compound & space group & system & functional & calculated band gap [eV] \\
\hline
Co$_6$SnTeSe & I4mm, tetragonal & without spin polarization & HSEsol & 0.00 \\
Hf3TiTe8 & - & sheet & rVV10 & 0.00 \\
TaRhCoCu & F$\bar{4}$3m, cubic & - & HSE06 & 0.00 \\
alpha-carbon tetrafluoride & C2/c, monoclinic & (001) biaxial strain, ε = +1% & evGW0@r2SCAN & 15.17 \\
In$_6$AlGaSb$_8$ & Amm2, orthorhombic & - & WC & 0.00 \\
HfPd$_2$ & I4/mmm, tetragonal & - & LDA & 0.00 \\
MgAgCl3 & P21/m & - & PBE0 & 5.11 \\
MnFe$_2$SiGe & Pm, monoclinic & - & HSE06 & 0.00 \\